DFT results

Crystal  Symmetry  Functional  E_form [eV/atom]
La₂Cu₃Al  P6₃/mmc  r2SCAN  -0.3